DFT results

According to r2SCAN with a full core hole, an O atom (neighbours Ga at 1.83 Å (which has 4 O), Zn at 2.01 Å (4 O), Zn at 2.05 Å (5 O), Zn at 2.30 Å (5 O)) in a-InGaZnO₄ obtained at a quenching rate of 3 K ps⁻¹ (pristine, quenched model 8, 1 eV broadening, energies calibrated against the measured ZnO peak) (remark: such values missed their lab check; a learned potential made the glass) has an onset of the O K-edge absorption (where the cross-section reaches 0.25 Mb) of 532.19 eV, a centroid of the O K-edge absorption (over 528 to 548 eV) of 538.51 eV, a peak energy of the O K-edge absorption (1st of 4 peaks) of 534.1 eV, a peak energy of the O K-edge absorption (2nd of 4 peaks) of 536.3 eV, a peak energy of the O K-edge absorption (3rd of 4 peaks) of 539.8 eV and a peak energy of the O K-edge absorption (4th of 4 peaks) of 542.0 eV.